Simulation summary

When a scandium-on-tin substitution in ordered inverse spinel zinc orthostannate in No. 91 (using elemental reference phases for the atomic chemical potentials) is calculated with r2SCAN with HSE06 band edges (remark: not checked against measurements), the energy of defect formation with the Fermi level at the gap centre is -3.29 eV and the thermodynamically stable charge state at EF = E_VBM + Eg/2 is -1 e.

We ran rev-vdW-DF2//r2SCAN+rVV10 on the etch step CH3F(g) → CH3 (on 3 Ta) + F (on 3 Ta) (CH3F breaking its C-F bond) on clean Ta(110) surface (cell area 1.23 nm²) (remark: not checked against measurements) and found that its activation barrier relative to the adsorbed state is 0.45 eV, its relative energy of the transition state, with the separated reactants as zero is 0.14 eV, its energy barrier for the back reaction is 3.44 eV and its overall activation energy, taken as the largest climb from any state to a later one is 0.45 eV.